Simulation summary

Formula	Theory	Shortest distance to an Pt atom at the most stable adsorption site [Å]	Δz from the clean surface's topmost atom, at the most stable binding site [Å]	net Bader charge at the lowest-energy adsorption site [e]	Adatom spin moment magnitude (Hirshfeld) at the preferred adsorption site [μB]
lone Na ad-atom on Pt(100)	r2SCAN+rVV10	3.00	2.28	0.87	0.00